DFT results

r2SCAN on HSE06 geometries predicts that Ta_Al in aluminium nitride (AlN) (charge +1, spin 1/2, about Cs symmetry, nucleus: Al with 4 N at 1.86 to 1.93 Å, 2.99 Å from the atom with the most spin, mean of 2 alike) has an e²qQ/h of ²⁷Al of 7.09 MHz and a spin density integrated over the atom's Voronoi cell of 0.009 electrons.
DD-PBE0 on HSE06 geometries predicts that a nearest-neighbor Si_Al–Hf_Al pair in theta-aluminum(III) oxide (charge +1, spin 1/2, on the Al site with 4 O at a mean 1.77 Å and the Al site with 6 O at a mean 1.93 Å, about Cs symmetry, nucleus: Al with 6 O at 1.81 to 2.00 Å, 3.05 Å from the atom with the most spin, mean of 2 alike) (remark: this charge is never the stable one) has an e²qQ/h of ²⁷Al of -5.18 MHz and a spin density integrated over the atom's Voronoi cell of 0.010 electrons.